First-principles data

When an ordered monolayer of the phosphonic acid C12H24F3O3P (R-PO(OH)2 → RPO3H* + H*, R = 12,12,12-trifluorododecyl, H* on a surface anion) on bare (10-10) surface of AlN is calculated with optB88-vdW on rev-vdW-DF2 geometries (remark: not checked against measurements; a small difference, which magnifies errors; at one density or more, protons moved, so the layer isn't quite the equation's product), the incremental reaction energy per added molecule (2.59 → 3.24 nm⁻², negative if exothermic) is -8.9 eV.